Computed values

With PET-OMat-S (machine-learned potential), we obtain for CoPTe (P21/c) a lowest optical phonon frequency at Γ (imaginary shown as negative) of 94.13 cm^-1.
With GGA-PBEsol, we obtain for CrZn4 (I4/m) a lowest optical phonon frequency at Γ (imaginary shown as negative) of 105.8 cm^-1.
Calculations on Bi2Sb2S3Te3 (P2/m) with PET-MAD-S 1.6+D3(BJ) (machine-learned potential) yield a lowest optical phonon frequency at Γ (imaginary shown as negative) of 26.65 cm^-1.
With EAM (force field), we obtain for Pt7Ni2 (P-31m) a lowest optical phonon frequency at Γ (imaginary shown as negative) of 65.09 cm^-1.
With MEAM (force field), we obtain for MnFe2Co2 (Fmmm) a lowest optical phonon frequency at Γ (imaginary shown as negative) of 52.80 cm^-1.
Calculations on trigonal Ga6RhSr2 (P-3m1) with GGA-PBEsol yield a lowest optical phonon frequency at Γ (imaginary shown as negative) of 49.88 cm^-1.
With PET-MAD-S 1.6 (machine-learned potential), we obtain for hexagonal Ga2Cu4ZrSc (P-6m2) a lowest optical phonon frequency at Γ (imaginary shown as negative) of 104.5 cm^-1.
With EAM (force field), we obtain for Ta8Pt (I4/mmm) a lowest optical phonon frequency at Γ (imaginary shown as negative) of 60.55 cm^-1.
With PET-MAD-S 1.6 (machine-learned potential), we obtain for tetragonal Al2CaTe4 (I422) a lowest optical phonon frequency at Γ (imaginary shown as negative) of 49.26 cm^-1.
Calculations on Co4Pt3Pd2Ni (P4/mmm) with MACE-MPA-0 (machine-learned potential) yield a lowest optical phonon frequency at Γ (imaginary shown as negative) of 48.73 cm^-1.
Calculations on tetragonal Al4Ir5Mo (P4/mmm) with PET-MAD-S 1.6 (machine-learned potential) yield a lowest optical phonon frequency at Γ (imaginary shown as negative) of 61.41 cm^-1.
Calculations on rhombohedral CuCo (R-3m) with EAM (force field) yield a lowest optical phonon frequency at Γ (imaginary shown as negative) of 81.36 cm^-1.
Calculations on trigonal AlGeO3 (P-31m) with MACE-MPA-0 (machine-learned potential) yield a lowest optical phonon frequency at Γ (imaginary shown as negative) of 188.1 cm^-1.
Calculations on orthorhombic Cu2SiSeTe2 (Cmc21) with MACE-MPA-0 (machine-learned potential) yield a lowest optical phonon frequency at Γ (imaginary shown as negative) of 42.04 cm^-1.
With PET-OMat-S+D3(BJ) (machine-learned potential), we obtain for cubic CoKRb2H6 (Fm-3m) a lowest optical phonon frequency at Γ (imaginary shown as negative) of 85.30 cm^-1.
Calculations on trigonal NiSn2F6 (P-3) with GGA-PBEsol yield a lowest optical phonon frequency at Γ (imaginary shown as negative) of 74.05 cm^-1.
Calculations on tetragonal Ni2MgSi2 (I4/mmm) with MACE-MPA-0 (machine-learned potential) yield a lowest optical phonon frequency at Γ (imaginary shown as negative) of 125.5 cm^-1.
Calculations on tetragonal AlAgZr2 (I4/mmm) with EAM (force field) yield a lowest optical phonon frequency at Γ (imaginary shown as negative) of 110.9 cm^-1.
Calculations on ScZr4N4 (I4/m) with PET-MAD-S 1.6 (machine-learned potential) yield a lowest optical phonon frequency at Γ (imaginary shown as negative) of 178.9 cm^-1.
With GGA-PBEsol, we obtain for hexagonal Al3Cu2PtZr3 (P-62m) a lowest optical phonon frequency at Γ (imaginary shown as negative) of 119.8 cm^-1.
Calculations on BaCu2GaS4 (I-42m) with GGA-PBEsol yield a lowest optical phonon frequency at Γ (imaginary shown as negative) of 63.02 cm^-1.
With GGA-PBEsol, we obtain for ScAu5 (P-62m) a lowest optical phonon frequency at Γ (imaginary shown as negative) of 55.23 cm^-1.
With GGA-PBEsol, we obtain for orthorhombic GaNi2AgF8 (Cmmm) a lowest optical phonon frequency at Γ (imaginary shown as negative) of 44.09 cm^-1.
Calculations on trigonal Cu2Ir (P-3m1) with PET-OMat-S (machine-learned potential) yield a lowest optical phonon frequency at Γ (imaginary shown as negative) of 85.25 cm^-1.
Calculations on tetragonal Ga5FeRu4 (P4/mmm) with MACE-MPA-0 (machine-learned potential) yield a lowest optical phonon frequency at Γ (imaginary shown as negative) of 58.14 cm^-1.
With GGA-PBEsol, we obtain for monoclinic Sr2SbSnP (P21/m) a lowest optical phonon frequency at Γ (imaginary shown as negative) of 43.34 cm^-1.
With SevenNet-0 (machine-learned potential), we obtain for orthorhombic In3PAs2 (Imm2) a lowest optical phonon frequency at Γ (imaginary shown as negative) of 57.18 cm^-1.
Calculations on hexagonal NiPtCo4 (P6/mmm) with EAM (force field) yield a lowest optical phonon frequency at Γ (imaginary shown as negative) of -92.58 cm^-1.
Calculations on hexagonal NiRh3Ru4 (P-6m2) with MACE-MPA-0 (machine-learned potential) yield a lowest optical phonon frequency at Γ (imaginary shown as negative) of 57.12 cm^-1.
With PET-MAD-S 1.6 (machine-learned potential), we obtain for BaPd2Al (Pmmn) a lowest optical phonon frequency at Γ (imaginary shown as negative) of 59.71 cm^-1.
Calculations on cubic In2Sc6O (Fm-3m) with SevenNet-l3i5 (machine-learned potential) yield a lowest optical phonon frequency at Γ (imaginary shown as negative) of 57.83 cm^-1.
Calculations on LaPdGeP (P4/nmm) with GGA-PBEsol yield a lowest optical phonon frequency at Γ (imaginary shown as negative) of 57.60 cm^-1.